| Formula | Case | Functional | Remark | Energy (enthalpy) relative to AbbA BccB stacking [meV per unit cell] | Spacing of the atomic planes bounding the van der Waals gap [angstrom] |
|---|---|---|---|---|---|
| parallel bilayer of InSe in AbbA AbbA stacking | under a vertical pressure of 0.5 GPa, sites lettered from the bottom, anions in capitals | optB86b-vdW | not checked against measurements; sensitive to the choice of valence shells | 125.33 | 3.652 |